TASK on r2SCAN geometries predicts that ZnO:S (P63mc, [S] = 1.2×10²¹ cm⁻³, 2.78% of O sites) (without spin-orbit coupling, periodic arrangement of neutral dopant atoms, undoped bulk r2SCAN cell dimensions) (remark: not checked against measurements) has a valence-band shift ΔE_v relative to the undoped crystal, aligned at the host cores of 0.093 eV, a Bloch character retained by the valence band edge of 84 %, a S-projected weight of the valence-band edge of 6.9 %, a CBM energy of the doped crystal relative to the pristine CBM, after alignment at the host cores of 0.095 eV, a spectral weight P_Km(k) of the conduction band edge state of 97 % and a S character of the CBM of 1.3 %.
HSE06 on r2SCAN geometries predicts that SiGe (F-43m) with Al on 3.7% of the Si sites (8.7×10²⁰ cm⁻³) (ordered alloy, periodic array of neutral dopants, at the undoped r2SCAN lattice, no spin-orbit coupling) (remark: not checked against measurements) has a valence-band shift ΔE_v relative to the undoped crystal, aligned at the host cores of 0.166 eV, a Bloch character retained by the valence band edge of 94 %, an Al-projected weight of the valence-band edge of 2.9 %, a CBM energy of the doped crystal relative to the pristine CBM, after alignment at the host cores of 0.060 eV, a spectral weight P_Km(k) of the conduction band edge state of 99 % and an Al character of the CBM of 1.1 %.
TASK on r2SCAN+rVV10 geometries predicts that W-site-doped 2H-WSe₂ (P63/mmc) with an atomic ratio Nb/(W + Nb) of 4.17% (6.7×10²⁰ cm⁻³) (bulk layered structure, periodically repeated neutral impurities, r2SCAN+rVV10 lattice of the pure host, spin-orbit coupling not included) (remark: not checked against measurements) has a valence-band shift ΔE_v relative to the undoped crystal, aligned at the host cores of 0.078 eV, a Bloch character retained by the valence band edge of 97 %, a Nb-projected weight of the valence-band edge of 4.3 %, a CBM energy of the doped crystal relative to the pristine CBM, after alignment at the host cores of 0.030 eV, a spectral weight P_Km(k) of the conduction band edge state of 98 % and a Nb character of the CBM of 0.7 %.
r2SCAN predicts that β-Ga2O3 (C2/m) with Zr on 1.67% of the Ga sites (6.3×10²⁰ cm⁻³) (periodic array of neutral dopants, site beside 6 O, at the undoped r2SCAN lattice, no spin-orbit coupling) (remark: not checked against measurements) has a valence-band shift ΔE_v relative to the undoped crystal, aligned at the host cores of -0.027 eV, a Bloch character retained by the valence band edge of 97 %, a Zr-projected weight of the valence-band edge of 0.0 %, a CBM energy of the doped crystal relative to the pristine CBM, after alignment at the host cores of 0.025 eV, a spectral weight P_Km(k) of the conduction band edge state of 98 % and a Zr character of the CBM of 0.4 %.
LAK on r2SCAN geometries gives SiGe (F-43m) at a substitutional In doping level of 3.7×10²⁰ cm⁻³ (Ge-site dopant fraction x = 1.56%) (ordered alloy, periodic dopants in charge state q = 0, undoped lattice parameters from r2SCAN, w/o SOC) (remark: not checked against measurements) a valence-band shift ΔE_v relative to the undoped crystal, aligned at the host cores of 0.116 eV, a Bloch character retained by the valence band edge of 87 %, an In-projected weight of the valence-band edge of 5.1 %, a CBM energy of the doped crystal relative to the pristine CBM, after alignment at the host cores of 0.027 eV, a spectral weight P_Km(k) of the conduction band edge state of 99 % and an In character of the CBM of 0.5 %.
r2SCAN predicts that ZnO:I (P63mc, [I] = 1.2×10²¹ cm⁻³, 2.78% of O sites) (without spin-orbit coupling, periodic arrangement of neutral dopant atoms, undoped bulk r2SCAN cell dimensions) (remark: not checked against measurements) has a valence-band shift ΔE_v relative to the undoped crystal, aligned at the host cores of 0.024 eV, a Bloch character retained by the valence band edge of 89 %, an I-projected weight of the valence-band edge of 2.4 %, a CBM energy of the doped crystal relative to the pristine CBM, after alignment at the host cores of 0.031 eV, a spectral weight P_Km(k) of the conduction band edge state of 95 % and an I character of the CBM of 1.2 %.
HSE06 on r2SCAN geometries gives ZnO (P63mc) with Ta on 2.78% of the Zn sites (1.2×10²¹ cm⁻³) (periodic array of neutral dopants, at the undoped r2SCAN lattice, site symmetry 3m, no spin-orbit coupling) (remark: not checked against measurements; its carriers are neither clearly free nor bound) a valence-band shift ΔE_v relative to the undoped crystal, aligned at the host cores of -0.039 eV, a Bloch character retained by the valence band edge of 77 % and a Ta-projected weight of the valence-band edge of 0.1 %.
LAK on r2SCAN geometries predicts that 4H-SiC:P (P63mc, [P] = 1.3×10²¹ cm⁻³, 2.78% of C sites) (neutral impurity under periodic boundary conditions, hexagonal-layer site surrounded by 4 Si, site-symmetry group 3m, cell held at the undoped r2SCAN lattice, without spin-orbit coupling) (remark: not checked against measurements; another form is close in energy, and other methods may prefer it) has a valence-band shift ΔE_v relative to the undoped crystal, aligned at the host cores of 0.006 eV, a Bloch character retained by the valence band edge of 97 %, a P-projected weight of the valence-band edge of 4.9 %, a CBM energy of the doped crystal relative to the pristine CBM, after alignment at the host cores of -0.171 eV, a spectral weight P_Km(k) of the conduction band edge state of 98 % and a P character of the CBM of 3.1 %.
r2SCAN predicts that InGaZnO₄ (R3m) containing 1.4×10²¹ cm⁻³ of Ge_Zn defects (11.1% of Zn sites) (crystalline, separate Ga and Zn layers, periodic dopants (q = 0), undoped r2SCAN cell, w/o SOC) (remark: not checked against measurements) has a valence-band shift ΔE_v relative to the undoped crystal, aligned at the host cores of -0.165 eV, a Bloch character retained by the valence band edge of 71 %, a Ge-projected weight of the valence-band edge of 0.1 %, a CBM energy of the doped crystal relative to the pristine CBM, after alignment at the host cores of -0.191 eV, a spectral weight P_Km(k) of the conduction band edge state of 97 % and a Ge character of the CBM of 2.2 %.
HSE06 on r2SCAN+rVV10 geometries predicts that 2H-MoSe2 (P63/mmc) with As on 6.25% of the Se sites (2.0×10²¹ cm⁻³) (bulk layered crystal, periodic array of neutral dopants, at the undoped r2SCAN+rVV10 lattice, no spin-orbit coupling) (remark: not checked against measurements) has a valence-band shift ΔE_v relative to the undoped crystal, aligned at the host cores of 0.385 eV, a Bloch character retained by the valence band edge of 77 %, an As-projected weight of the valence-band edge of 12 %, a CBM energy of the doped crystal relative to the pristine CBM, after alignment at the host cores of 0.068 eV, a spectral weight P_Km(k) of the conduction band edge state of 97 % and an As character of the CBM of 0.6 %.
TASK on r2SCAN geometries predicts that crystalline germanium (Fd-3m) doped to 1.4×10²¹ cm⁻³ with substitutional phosphorus (3.12 atomic percent) (neutral dopants in a periodic supercell, undoped r2SCAN lattice parameters, without SOC, CBM taken at L) (remark: not checked against measurements) has a valence-band shift ΔE_v relative to the undoped crystal, aligned at the host cores of -0.138 eV, a Bloch character retained by the valence band edge of 97 %, a P-projected weight of the valence-band edge of 2.4 %, a CBM energy of the doped crystal relative to the pristine CBM, after alignment at the host cores of -0.185 eV, a spectral weight P_Km(k) of the conduction band edge state of 95 % and a P character of the CBM of 4.7 %.
LAK on r2SCAN geometries predicts that SiGe (F-43m) at a substitutional Pb doping level of 7.3×10²⁰ cm⁻³ (Ge-site dopant fraction x = 3.12%) (ordered alloy, periodic dopants in charge state q = 0, undoped lattice parameters from r2SCAN, w/o SOC) (remark: not checked against measurements) has a valence-band shift ΔE_v relative to the undoped crystal, aligned at the host cores of 0.054 eV, a Bloch character retained by the valence band edge of 97 %, a Pb-projected weight of the valence-band edge of 3.8 %, a CBM energy of the doped crystal relative to the pristine CBM, after alignment at the host cores of -0.001 eV, a spectral weight P_Km(k) of the conduction band edge state of 98 % and a Pb character of the CBM of 2.2 %.
r2SCAN predicts that Si₃Ge (P-4m2) doped with aluminum to 7.5×10²⁰ cm⁻³ (6.25% of the germanium sites) (ordered alloy, periodic dopants in charge state q = 0, undoped lattice parameters from r2SCAN, w/o SOC) (remark: not checked against measurements) has a valence-band shift ΔE_v relative to the undoped crystal, aligned at the host cores of 0.098 eV, a Bloch character retained by the valence band edge of 97 %, an Al-projected weight of the valence-band edge of 2.3 %, a CBM energy of the doped crystal relative to the pristine CBM, after alignment at the host cores of 0.075 eV, a spectral weight P_Km(k) of the conduction band edge state of 96 % and an Al character of the CBM of 1.3 %.
LAK on r2SCAN geometries predicts that InAs (F-43m) at a substitutional Ge doping level of 6.6×10²⁰ cm⁻³ (As-site dopant fraction x = 3.7%) (periodically repeated neutral impurity, at the pure host's r2SCAN+rVV10 lattice constants, SOC not included) (remark: not checked against measurements) has a valence-band shift ΔE_v relative to the undoped crystal, aligned at the host cores of 0.160 eV, a Bloch character retained by the valence band edge of 86 %, a Ge-projected weight of the valence-band edge of 10 %, a CBM energy of the doped crystal relative to the pristine CBM, after alignment at the host cores of 0.080 eV, a spectral weight P_Km(k) of the conduction band edge state of 98 % and a Ge character of the CBM of 1.4 %.
r2SCAN gives In2O3 (Ia-3) with Ga on 1.56% of the In sites (4.8×10²⁰ cm⁻³) (periodic array of neutral dopants, site beside 6 O, at the undoped r2SCAN lattice, site symmetry -3, no spin-orbit coupling) (remark: not checked against measurements; another form is close in energy, and other methods may prefer it) a valence-band shift ΔE_v relative to the undoped crystal, aligned at the host cores of 0.007 eV, a Bloch character retained by the valence band edge of 99 %, a Ga-projected weight of the valence-band edge of 0.1 %, a CBM energy of the doped crystal relative to the pristine CBM, after alignment at the host cores of -0.006 eV, a spectral weight P_Km(k) of the conduction band edge state of 100 % and a Ga character of the CBM of 0.8 %.
LAK on r2SCAN geometries gives Si-doped SnO₂ (P42/mnm, 6.25% of Sn sites substituted, 1.7×10²¹ cm⁻³) (without spin-orbit coupling, periodic arrangement of neutral dopant atoms, undoped bulk r2SCAN cell dimensions) (remark: not checked against measurements) a valence-band shift ΔE_v relative to the undoped crystal, aligned at the host cores of 0.201 eV, a Bloch character retained by the valence band edge of 87 %, a Si-projected weight of the valence-band edge of 0.0 %, a CBM energy of the doped crystal relative to the pristine CBM, after alignment at the host cores of -0.084 eV, a spectral weight P_Km(k) of the conduction band edge state of 99 % and a Si character of the CBM of 2.2 %.
TASK on r2SCAN geometries gives Ge:Sn (Fd-3m, [Sn] = 3.4×10²⁰ cm⁻³, 0.781% of Ge sites) (neutral dopants in a periodic supercell, undoped r2SCAN lattice parameters, without SOC, CBM taken at L) (remark: not checked against measurements) a valence-band shift ΔE_v relative to the undoped crystal, aligned at the host cores of 0.012 eV, a Bloch character retained by the valence band edge of 99 %, a Sn-projected weight of the valence-band edge of 1.3 %, a CBM energy of the doped crystal relative to the pristine CBM, after alignment at the host cores of 0.007 eV, a spectral weight P_Km(k) of the conduction band edge state of 99 % and a Sn character of the CBM of 0.5 %.
HSE06 on r2SCAN geometries gives InGaZnO₄ (R3m) containing 3.1×10²¹ cm⁻³ of Nb_Ga defects (25% of Ga sites) (gallium and zinc occupying different crystal layers, neutral dopant superlattice, r2SCAN cell parameters of the undoped host, site symmetry m (C_s), SOC excluded) (remark: not checked against measurements; another form is close in energy, and other methods may prefer it) a valence-band shift ΔE_v relative to the undoped crystal, aligned at the host cores of -0.125 eV, a Bloch character retained by the valence band edge of 93 %, a Nb-projected weight of the valence-band edge of 0.8 %, a minority-spin VBM minus majority-spin VBM of 0.035 eV, a CBM energy of the doped crystal relative to the pristine CBM, after alignment at the host cores of -0.181 eV and a spectral weight P_Km(k) of the conduction band edge state of 89 %.
TASK on r2SCAN geometries gives SiC (polytype 3C, space group F-43m, dopant Te, C-site dopant occupancy 3.12%, concentration 1.5×10²¹ cm⁻³) (without spin-orbit coupling, periodic arrangement of neutral dopant atoms, undoped bulk r2SCAN cell dimensions) (remark: not checked against measurements) a valence-band shift ΔE_v relative to the undoped crystal, aligned at the host cores of 0.060 eV, a Bloch character retained by the valence band edge of 88 %, a Te-projected weight of the valence-band edge of 11 %, a CBM energy of the doped crystal relative to the pristine CBM, after alignment at the host cores of -0.275 eV, a spectral weight P_Km(k) of the conduction band edge state of 97 % and a Te character of the CBM of 4.3 %.
HSE06 on r2SCAN geometries predicts that Bi-doped SnO₂ (P42/mnm, 4.17% of Sn sites substituted, 1.1×10²¹ cm⁻³) (without spin-orbit coupling, periodic arrangement of neutral dopant atoms, undoped bulk r2SCAN cell dimensions) (remark: not checked against measurements) has a valence-band shift ΔE_v relative to the undoped crystal, aligned at the host cores of -0.018 eV, a Bloch character retained by the valence band edge of 99 %, a Bi-projected weight of the valence-band edge of 0.0 % and a minority-spin VBM minus majority-spin VBM of 0.018 eV.
TASK on r2SCAN+rVV10 geometries predicts that Se-site-doped 2H-MoSe₂ (P63/mmc) with an atomic ratio As/(Se + As) of 1% (3.2×10²⁰ cm⁻³) (bulk layered structure, periodically repeated neutral impurities, r2SCAN+rVV10 lattice of the pure host, spin-orbit coupling not included) (remark: not checked against measurements) has a valence-band shift ΔE_v relative to the undoped crystal, aligned at the host cores of 0.046 eV, a Bloch character retained by the valence band edge of 96 %, an As-projected weight of the valence-band edge of 1.7 %, a CBM energy of the doped crystal relative to the pristine CBM, after alignment at the host cores of 0.013 eV, a spectral weight P_Km(k) of the conduction band edge state of 99 % and an As character of the CBM of 0.1 %.
HSE06 on r2SCAN geometries predicts that InGaZnO4 (R3m) with W on 11.1% of the Zn sites (1.4×10²¹ cm⁻³) (crystal with Ga and Zn in separate layers, periodic array of neutral dopants, at the undoped r2SCAN lattice, site symmetry m, no spin-orbit coupling) (remark: not checked against measurements) has a valence-band shift ΔE_v relative to the undoped crystal, aligned at the host cores of -0.189 eV, a Bloch character retained by the valence band edge of 52 %, a W-projected weight of the valence-band edge of 0.2 %, a minority-spin VBM minus majority-spin VBM of 0.004 eV, a CBM energy of the doped crystal relative to the pristine CBM, after alignment at the host cores of -0.317 eV and a spectral weight P_Km(k) of the conduction band edge state of 99 %.
HSE06 on r2SCAN geometries predicts that Si:Bi (Fd-3m, [Bi] = 7.7×10²⁰ cm⁻³, 1.56% of Si sites) (without spin-orbit coupling, periodic arrangement of neutral dopant atoms, undoped bulk r2SCAN cell dimensions) (remark: not checked against measurements) has a valence-band shift ΔE_v relative to the undoped crystal, aligned at the host cores of -0.017 eV, a Bloch character retained by the valence band edge of 98 %, a Bi-projected weight of the valence-band edge of 3.5 %, a CBM energy of the doped crystal relative to the pristine CBM, after alignment at the host cores of -0.099 eV, a spectral weight P_Km(k) of the conduction band edge state of 89 % and a Bi character of the CBM of 6.1 %.
r2SCAN gives Si (Fd-3m) with Bi on 3.12% of the Si sites (1.5×10²¹ cm⁻³) (periodic array of neutral dopants, at the undoped r2SCAN lattice, no spin-orbit coupling) (remark: not checked against measurements) a valence-band shift ΔE_v relative to the undoped crystal, aligned at the host cores of -0.048 eV, a Bloch character retained by the valence band edge of 96 %, a Bi-projected weight of the valence-band edge of 6.7 %, a CBM energy of the doped crystal relative to the pristine CBM, after alignment at the host cores of -0.160 eV, a spectral weight P_Km(k) of the conduction band edge state of 85 % and a Bi character of the CBM of 10 %.
LAK on r2SCAN geometries predicts that 4H-SiC (P63mc) with B on 2.08% of the C sites (1.0×10²¹ cm⁻³) (periodic array of neutral dopants, site beside 4 Si (quasi-cubic), at the undoped r2SCAN lattice, site symmetry 3m, no spin-orbit coupling) (remark: not checked against measurements; another form is close in energy, and other methods may prefer it) has a valence-band shift ΔE_v relative to the undoped crystal, aligned at the host cores of 0.217 eV, a Bloch character retained by the valence band edge of 74 %, a B-projected weight of the valence-band edge of 11 %, a minority-spin VBM minus majority-spin VBM of 0.039 eV, a CBM energy of the doped crystal relative to the pristine CBM, after alignment at the host cores of 0.068 eV and a spectral weight P_Km(k) of the conduction band edge state of 99 %.
TASK on r2SCAN geometries predicts that GaAs (F-43m) with a substitutional oxygen concentration of 1.4×10²¹ cm⁻³ (6.25% of the arsenic sublattice) (without spin-orbit coupling, periodic arrangement of neutral dopant atoms, undoped bulk r2SCAN cell dimensions) (remark: not checked against measurements; its carriers are neither clearly free nor bound) has a valence-band shift ΔE_v relative to the undoped crystal, aligned at the host cores of -0.155 eV, a Bloch character retained by the valence band edge of 85 % and an O-projected weight of the valence-band edge of 2.0 %.
r2SCAN predicts that GaAs (F-43m) at a substitutional Sn doping level of 6.9×10²⁰ cm⁻³ (Ga-site dopant fraction x = 3.12%) (without spin-orbit coupling, periodic arrangement of neutral dopant atoms, undoped bulk r2SCAN cell dimensions) (remark: not checked against measurements) has a valence-band shift ΔE_v relative to the undoped crystal, aligned at the host cores of -0.043 eV, a Bloch character retained by the valence band edge of 100 %, a Sn-projected weight of the valence-band edge of 0.8 %, a CBM energy of the doped crystal relative to the pristine CBM, after alignment at the host cores of -0.074 eV, a spectral weight P_Km(k) of the conduction band edge state of 95 % and a Sn character of the CBM of 3.7 %.
TASK on r2SCAN geometries gives SiGe (F-43m) at a substitutional Sn doping level of 8.7×10²⁰ cm⁻³ (Si-site dopant fraction x = 3.7%) (ordered alloy, periodic dopants in charge state q = 0, undoped lattice parameters from r2SCAN, w/o SOC) (remark: not checked against measurements) a valence-band shift ΔE_v relative to the undoped crystal, aligned at the host cores of 0.055 eV, a Bloch character retained by the valence band edge of 97 %, a Sn-projected weight of the valence-band edge of 4.6 %, a CBM energy of the doped crystal relative to the pristine CBM, after alignment at the host cores of 0.002 eV, a spectral weight P_Km(k) of the conduction band edge state of 98 % and a Sn character of the CBM of 1.9 %.
r2SCAN gives P6_3mc GaN with a substitutional Be_Ga concentration of 6.1×10²⁰ cm⁻³ (1.39% of Ga sites) (without spin-orbit coupling, periodic arrangement of neutral dopant atoms, undoped bulk r2SCAN cell dimensions) (remark: not checked against measurements) a valence-band shift ΔE_v relative to the undoped crystal, aligned at the host cores of 0.051 eV, a Bloch character retained by the valence band edge of 93 %, a Be-projected weight of the valence-band edge of 0.3 %, a CBM energy of the doped crystal relative to the pristine CBM, after alignment at the host cores of 0.042 eV, a spectral weight P_Km(k) of the conduction band edge state of 100 % and a Be character of the CBM of 0.2 %.
TASK on r2SCAN geometries gives InAs (F-43m) at a substitutional C doping level of 2.8×10²⁰ cm⁻³ (As-site dopant fraction x = 1.56%) (periodically repeated neutral impurity, at the pure host's r2SCAN+rVV10 lattice constants, SOC not included) (remark: not checked against measurements) a valence-band shift ΔE_v relative to the undoped crystal, aligned at the host cores of 0.017 eV, a Bloch character retained by the valence band edge of 99 %, a C-projected weight of the valence-band edge of 1.2 %, a CBM energy of the doped crystal relative to the pristine CBM, after alignment at the host cores of -0.038 eV, a spectral weight P_Km(k) of the conduction band edge state of 98 % and a C character of the CBM of 1.4 %.
TASK on r2SCAN geometries gives GaAs (F-43m) with Zn on 1.56% of the Ga sites (3.4×10²⁰ cm⁻³) (periodic array of neutral dopants, at the undoped r2SCAN lattice, no spin-orbit coupling) (remark: not checked against measurements) a valence-band shift ΔE_v relative to the undoped crystal, aligned at the host cores of 0.054 eV, a Bloch character retained by the valence band edge of 97 %, a Zn-projected weight of the valence-band edge of 1.4 %, a CBM energy of the doped crystal relative to the pristine CBM, after alignment at the host cores of 0.031 eV, a spectral weight P_Km(k) of the conduction band edge state of 98 % and a Zn character of the CBM of 0.2 %.
HSE06 on r2SCAN+rVV10 geometries gives W-site-doped 2H-WS₂ (P63/mmc) with an atomic ratio Ta/(W + Ta) of 4.17% (7.7×10²⁰ cm⁻³) (bulk layered structure, periodically repeated neutral impurities, r2SCAN+rVV10 lattice of the pure host, spin-orbit coupling not included) (remark: not checked against measurements) a valence-band shift ΔE_v relative to the undoped crystal, aligned at the host cores of 0.129 eV, a Bloch character retained by the valence band edge of 97 %, a Ta-projected weight of the valence-band edge of 3.0 %, a CBM energy of the doped crystal relative to the pristine CBM, after alignment at the host cores of 0.042 eV, a spectral weight P_Km(k) of the conduction band edge state of 98 % and a Ta character of the CBM of 0.6 %.